Calculated properties

| Compound | Theory | Mo-O bond length within the adsorbate [Å] | Longest C-O bond length within the adsorbate [Å] |
|---|---|---|---|
| Mo(CO)3/MoSi2(110) (tetragonal phase, Mo/Si-terminated) | rev-vdW-DF2 | 2.38 | 1.22 |